At the r2SCAN meta-GGA level, K3Bi3SnO8 [R-3m, #166] shows a V/N of 18 Å^3/atom.
At the r2SCAN meta-GGA level, Sr5Cu3 [I4/mcm, #140] shows a mean atoms-in-molecules (AIM) charge on Sr of 1.10 e and a mean atoms-in-molecules (AIM) charge on Cu of -1.76 e.
According to r²SCAN+rVV10, Sn2GeI6 [P-31m, #162] has a splitting of the top two valence bands of 0.01 eV.
According to r2SCAN meta-GGA, ScTiZn2 [P4/mmm] has a plasma frequency of 3.17 eV, an rms band velocity at the Fermi level of 3.75 ×10⁵ m/s, a ρλ of 19.6 ×10⁻¹⁶ Ω m², a smallest principal plasma frequency of 2.71 eV, a maximum plasma frequency of 3.37 eV and a product of bulk resistivity and mean free path (ρ0λ) along the optimal axis of 17.9 ×10⁻¹⁶ Ω m².